Simulation summary

## β-PbO$_{2}$ (P4$_{2}$/mnm), (100) facet, 12.5 Å thin film
rVV10 results
theoretical bandgap energy: 0.2 eV
expt.: bulk PbO2 (β, P42/mnm): optical gap = 1.7 eV

## monoclinic Mo$_{3}$VS$_{4}$Te$_{4}$ (Pm), As substituting for Te (As$_{\mathrm{Te}}$) (site 3 of 4), 1-in-8 replacement
PET-OMAD-S (machine-learned potential) results
remark: doubtful: it includes the strain energy of another functional's geometry
substitutional energy: 0.1 eV

## cubic Fe$_{3}$Si (iron silicide) (Fm$\bar{3}$m), Pb substituting for Fe (Pb$_{\mathrm{Fe}}$) (next to 4 Fe and 4 Si), 1-in-24 replacement
PBEsol+DMFT results
largest lasting magnetic moment of any d shell in the paramagnetic regime: 2.376 μ_B
largest instantaneous d-electron local moment: 2.629 μ_B

## tetragonal YZnRhGe$_{2}$ (yttrium zinc rhodium germanide) (I$\bar{4}$m2), (100) facet, 6.0 Å thin film
AM05 results
WF: 3.9 eV

## AgBSe2 (I-42d)
PBEsol results
remark: doubtful: the cell is unstable against strain in DFT
stiffness matrix element C11: 125.6 GPa
stiffness matrix element C12: 75.37 GPa
stiffness matrix element C13: 71.79 GPa
stiffness matrix element C33: 90.22 GPa
stiffness matrix element C44: -21.71 GPa

## tetragonal intermetallic Nb$_{2}$Ru (I4/mmm)
LDA results
N(E) within ~0.2 eV of E$_{F}$: 0.975 states/eV per atom
average Fermi velocity: 3.966 10⁵ m/s

## monoclinic Bi$_{5}$AsSb$_{2}$Se$_{4}$Te$_{8}$ (Pm)
rev-vdW-DF2 results
formation energy from the elements: -0.2 eV per atom

## VFe4Au (F-43m), Ta substituting for V, 1 in 4
EV93 results
remark: doubtful
N(E) within ~0.4 eV of E$_{F}$: 0.692 states/eV per atom
degree of spin polarisation around E$_{F}$: -16.36 %
net spin magnetic moment per cell: 25.55 μ_B
maximum local spin moment: 2.019 μ_B

## BaPdSb2 (Cmcm)
PBEsol results
remark: doubtful
N(E) within ~0.2 eV of E$_{F}$: 0.308 states/eV per atom

## Ca5PdAg4 (P4/mmm), (101) surface, 7.1 Å film
HSE06 results
WF: 3.2 eV

## orthorhombic Pd$_{2}$B (palladium boride) (Pnnm)
HSE06 results
N(E) within ~0.4 eV of E$_{F}$: 0.208 states/eV per atom

## B2 CoAl (Pm-3m), As substituting for Co, 1 in 16
PBEsol results
N(E) within ~0.4 eV of E$_{F}$: 0.544 states/eV per atom

## tetragonal Co$_{6}$HfZr$_{2}$Si$_{6}$ (cobalt hafnium zirconium silicide) (I4/mmm), Ni substituting for Co (Ni$_{\mathrm{Co}}$) (site 2 of 2), x_Ni = 16.7%
r2SCAN+rVV10 results
N(E) within ~0.4 eV of E$_{F}$: 0.458 states/eV per atom
degree of spin polarisation around E$_{F}$: 0.27 %
net spin magnetic moment per cell: 1.376 μ_B
maximum local spin moment: 0.960 μ_B

## tetragonal intermetallic RuRh$_{2}$Pd (P4/mmm), (110) facet, 7.6 Å thin film
HSE06 results
N(E) within ~0.2 eV of E$_{F}$: 0.787 states/eV per atom

## rhombohedral LiCr$_{2}$IO$_{6}$ (R3)
HSE06 results
net spin moment: 0.6 μB/atom

## orthorhombic SrCo$_{2}$GeN (Cmcm)
PBEsol results
volume: 14 Å³ per atom

## Cu2CdGeTe4 (I-42m), Y substituting for Cd, 1 in 4
r2SCAN+rVV10 results
remark: doubtful
net spin magnetic moment per cell: 0.348 μ_B
maximum local spin moment: 0.046 μ_B

## monoclinic intermetallic Li$_{3}$Ag$_{4}$Au$_{4}$ (Cm)
vdW-DF-cx results
remark: doubtful: it includes the strain energy of another functional's geometry
ΔH$_{mix}$ relative to Li$_{3}$Au$_{8}$ (C2/m) and Li$_{3}$Ag$_{8}$ (C2/m): -33.48 meV atom⁻¹

## NbNiGe (Pnma), (010) surface, 3.7 Å film
MACE-MPA-0 (machine-learned potential) results
surface energy γ: 2.0 J m-2

## stannite Cu$_{2}$ZnSnSe$_{4}$, Y substituting for Sn (Y$_{\mathrm{Sn}}$), 1-in-4 replacement
HSE06 results
theoretical HOMO-LUMO energy gap ΔE$_{HL}$: 0.000 eV

## WCoNi2 (I4/mmm), Cu substituting for Ni, 1 in 18
r2SCAN results
substitutional energy: 0.5 eV

## Mn6ZnGeN2 (P4/mmm)
PBEsol+DMFT results
largest lasting magnetic moment of any d shell in the paramagnetic regime: 3.103 μ_B
largest instantaneous d-electron local moment: 3.371 μ_B

## tetragonal intermetallic SrPdZnGa$_{2}$ (I$\bar{4}$m2), neutral Pd vacancy (V$_{\mathrm{Pd}}$), 25-atom host supercell, chemical potentials taken from the elemental phases
PBEsol results
E$_{form}$: 1.4 eV

## rhombohedral Y$_{3}$Sc$_{2}$In$_{2}$N$_{7}$ (yttrium scandium indium nitride) (R3m), Ti substituting for Y (Ti$_{\mathrm{Y}}$) (site 1 of 3), 1-in-9 replacement
r2SCAN results
theoretical widest DOS gap near the Fermi level E$_{F}$: 1.083 eV
theoretical HOMO-LUMO energy gap ΔE$_{HL}$: 0.000 eV

## monoclinic intermetallic Mg$_{3}$NbFe$_{8}$ (Cm), Cu substituting for Fe (Cu$_{\mathrm{Fe}}$) (site 3 of 4), 1-in-24 replacement
r2SCAN results
N(E) within ~0.4 eV of E$_{F}$: 0.677 states/eV per atom
degree of spin polarisation around E$_{F}$: -35.20 %
net spin magnetic moment per cell: 50.79 μ_B
maximum local spin moment: 2.712 μ_B

## tetragonal SrTa$_{2}$Nb$_{2}$O$_{6}$ (strontium tantalum niobium oxide) (P4/mmm), neutral O vacancy (V$_{\mathrm{O}}$) (2-fold site), periodic cell with 33 atoms
r2SCAN+rVV10 results
N(E) within ~0.4 eV of E$_{F}$: 0.260 states/eV per atom

## hexagonal intermetallic ZrAuZn$_{4}$ (P6/mmm), neutral Zn antisite on the Zr site (Zn$_{\mathrm{Zr}}$), periodic cell with 36 atoms
r2SCAN results
mean outward displacement of first-shell atoms from the defect site: -0.060 angstrom
maximum host-atom displacement: 0.088 angstrom

## delta-Pd$_{2}$Al$_{3}$, Pb substituting for Pd (Pb$_{\mathrm{Pd}}$), x_Pb = 8.33%
r2SCAN+rVV10+SOC results
N(E) within ~0.4 eV of E$_{F}$: 0.195 states/eV per atom

## tetragonal TaVO$_{5}$ (tantalum vanadium oxide) (P4/n), (100) facet, 3.4 Å thin film
r2SCAN results
remark: doubtful: the cell's symmetry or starting geometry may have kept it from a lower structure
conduction band minimum below the vacuum level: 6.0 eV

## tetragonal LaCo$_{2}$P$_{2}$ (lanthanum cobalt phosphide) (P4/nmm), (100) facet, 4.0 Å thin film
SOGGA results
N(E) within ~0.2 eV of E$_{F}$: 0.790 states/eV per atom
degree of spin polarisation around E$_{F}$: -34.22 %
maximum local spin moment: 0.879 μ_B

## tetragonal YCo$_{2}$Si$_{2}$ (yttrium cobalt silicide) (I4/mmm)
HSE06 results
N(E) within ~0.4 eV of E$_{F}$: 0.239 states/eV per atom

## YRhAl5 (P4/mmm), neutral He interstitial, 56-atom cell
r2SCAN results
maximum host-atom displacement: 0.080 angstrom